Calculations on the gas-phase dissociative electron attachment e⁻ + WH2F4 → WHF4 + H⁻ with PBE0-D3(BJ)//ωB97X-D3(BJ) (remark: not checked against measurements) yield a thermochemical threshold energy at 0 K of 1.48 eV.

Calculations on the gas-phase dissociative electron attachment e⁻ + Mg(NMe2)(OH) → Mg(NMe2)⁻ + OH with CCSD(T)//ωB97X-D3(BJ) (remark: not checked against measurements) yield a thermochemical threshold energy at 0 K of 3.54 eV.

Calculations on the gas-phase ion-pair formation e⁻ + RhCp(CO)(OH2) → RhCp(CO)⁻ + H2O⁺ + e⁻ with ωB97M-V//ωB97X-D3(BJ) (remark: not checked against measurements) yield a thermochemical threshold energy at 0 K of 11.77 eV.

Calculations on the gas-phase dissociative electron attachment e⁻ + CdMe → Cd + CH3⁻ with ωB97M-V//ωB97X-D3(BJ) (remark: not checked against measurements) yield a thermochemical threshold energy at 0 K of 0.41 eV.